DFT results

DFT (PBEsol) run on In2GaSb3 (space group P3m1) finished: elastic Debye temperature = 208.6 K
DFT (PBE) run on Zr3N4 (space group I-43d) finished: lowest optical phonon at the zone centre (negative if imaginary) = 83.18 cm⁻¹, mean electronic relative permittivity = 7.222
DFT-LDA run on LiMoN2 (space group R3m), +2% biaxial strain in the (10-10) plane finished: computed band gap = 0.00 eV
B3PW91 run on wurtzite aluminum nitride (space group P63mc) finished: computed smallest direct gap = 6.140 eV [expt.: band gap 6.2 eV (2H, 300 K)]
DFT (PBEsol) run on GeYSbS4 (space group I-4m2), at 1 GPa finished: computed band gap = 0.00 eV
PET-OMat-S (machine-learned potential) run on CuPt-ordered InGaSb2 (space group R3m), -2.4% biaxial strain in the (0001) plane (remark: without LO-TO splitting) finished: highest zone-center phonon frequency = 199 cm⁻¹
DFT (r2SCAN) run on LaBiAl2O6 (space group P4/mmm), on the lattice of LaYAl2O6 finished: mean distance to the nearest neighbour = 2.018 Å, mean distance from the Bi site to its 12 nearest neighbours = 2.638 Å
PET-OMat-S (machine-learned potential) run on Ru7Ni (space group P4/mmm) (remark: without LO-TO splitting) finished: highest zone-center phonon frequency = 236 cm⁻¹